Simulation summary

formula; system; method; remark; rising-edge energy at 0.25 Mb in the O K-edge absorption spectrum [eV]; center of gravity of the O K-edge absorption from 528 to 548 eV [eV]; photon energy of the 1st of 2 absorption maxima at the oxygen K edge [eV]; O K-edge XAS peak position (peak 2 of 2) [eV]
amorphous InGaZnO_x (In/Ga/Zn molar ratio 2/1/3); O atom (neighbours Ga at 1.78 Å (which has 4 O), Zn at 1.88 Å (4 O), Zn at 1.97 Å (4 O)), pristine, quenched model 7, 1 eV broadening, energies calibrated against the measured ZnO peak; LAK with a full core hole on r²SCAN geometries; "such values missed their lab check; a learned potential made the glass"; 531.96; 538.77; 534.7; 538.2